Computed values

PBEsol predicts that a (1 1 0)-oriented tetragonal YScInN3 surface (I4mm, #107) (9.4 Å thick film) has an electron affinity (EA) of 2.89 eV.
PET-OMAD-S (machine-learned potential) gives the (11-20) surface of ZrWC2 (P-6m2) (4.6 Å film) an E_surf of 2.68 J/m^2.
HSE06@PBE gives an isolated sheet of orthorhombic SnO (Pmn2_1, #31) (3L) an electron affinity (EA) of 3.13 eV. In the lab, SnO (P4/nmm) shows an electron affinity of 3.8 eV (printed film about 4 nm thick, UPS).
PET-OMat-S (machine-learned potential) predicts that a (1 0 0)-oriented tetragonal NbAs surface (I4_1md, #109) (5.2 Å thick film) has an E_surf of 2.17 J/m^2.